First-principles data

[YF3(OH)(H2O)2]- (solvent: water), distorted octahedral singlet complex by B3LYP-D4/C-PCM with no outer waters -> shortest Y–F bond length 2.138 angstrom, length of the longest yttrium–fluorine bond 2.160 angstrom, Y–O(hydroxo) bond length 2.202 angstrom, distance from Y to the nearest coordinated water oxygen 2.481 angstrom, longest Y–OH2 bond length 2.491 angstrom